First-principles data

| crystal | symmetry | functional | Drude plasma energy ħω_p [eV] |
|---|---|---|---|
| YTe (yttrium monotelluride) | #194 | r2SCAN, from the optical spectrum | 2.39 |